Calculations on RuO4 adsorbed on a full inhibitor layer of pyrrole (bound by pyrrole → C4H4N* + ½ H2; 4.0 per nm²), less one molecule per cell, on pristine Cu(111) (in-plane cell area 1.48 nm², pressure of the gas 10 Pa) with transition-state theory on r2SCAN+rVV10 (remark: not checked against measurements; with estimated vibrations) yield a common logarithm of the fraction of sites occupied by the intact molecule at equilibrium at 250 °C, disregarding reactions of 0.0. With rev-vdW-DF2, we obtain for free-standing monolayer h-BN hosting Al at one B site beside one missing N atom (remark: the conduction band edge is a weakly bound state; such values missed their lab check) an E_c − ε(+/0) of 3.34 eV and an E_c − ε(0/-) of 0.92 eV. Calculations on HfO2 in the polar orthorhombic Pca2_1 phase (0% biaxially strained (111) film, homogeneous polarization reversal along the T-phase path) with r²SCAN (remark: the same calculation in r2SCAN+rVV10 missed its lab check; real films switch at far lower fields) yield a theoretical intrinsic coercivity from the steepest slope of the polarization-reversal path, forward of 19.8 MV/cm and an intrinsic coercive field from max. dE/dP along the path, backward switching of 19.7 MV/cm. With r²SCAN, we obtain for an O atom (bonded to 3 In and 1 Zn at 1.99 to 2.27 Å) in amorphous In-Ga-Zn oxide (In:Ga:Zn = 3:1:1) (defect-free, quenched sample 4) (remark: such values missed their lab check; a learned potential made the glass) an electric quadrupole coupling constant C_Q of the O-17 nucleus of -3.20 MHz and an EFG tensor asymmetry of 0.33. With DD-PBE0 on r2SCAN geometries, we obtain for interstitial In in amorphous BN with sp²-hybridized bonding (ensemble mean over amorphous models, lowest-energy site in each) (remark: not checked against measurements; the glass is a bond-switching model; charge or spin leaves the guest in some cells; this method may prefer other sites) an ε(2+/+) − E_v of 0.28 eV. With r2SCAN+rVV10, we obtain for the reaction O-AlMeCl* + H2O → O-AlCl(OH)* + CH4 (co-reactant's ligand exchange; following O-H* + AlMe2Cl → O-AlMeCl* + CH4; the grafted Al is bonded to one O and one OH of the surface) on α-cristobalite SiO2(101) with 4.9 single Si-OH groups per nm² (periodic surface cell, 1.63 nm²) (remark: this method missed its lab check on barriers) an activation energy from the adsorbed state of 1.12 eV, a transition state energy with respect to the isolated reactants of 0.00 eV and a reverse activation energy from the adsorbed products of 1.65 eV. Calculations on a Pt_i center in diamond cubic Si (energetically preferred configuration in each charge state) with HSE yield a (+1/0) charge transition level above the VBM at -1.5% hydrostatic volume change of 0.021 eV, a (+1/0) charge transition level above the VBM at +1.5% hydrostatic volume change of 0.041 eV and a (+1/0) charge transition level above the VBM at +1% strain under uniaxial stress along [110], most favorable defect orientation of 0.016 eV. Calculations on an O atom (bonded to 1 In and 2 Ga; 3.74 Å from the defect) at interstitial H (charge -1; as H on metal; nearest metals Zn at 1.7 Å, In at 2.1 Å, Zn at 2.9 Å, In at 2.9 Å and Ga at 3.3 Å) in low-density non-crystalline InGaZnO4 (mass density 4.75 g/cm³) with r²SCAN (remark: such values missed their lab check; a learned potential made the glass; usually not the lowest form at this charge) yield an electric quadrupole coupling constant C_Q of the O-17 nucleus of 5.41 MHz and an EFG tensor asymmetry of 0.46.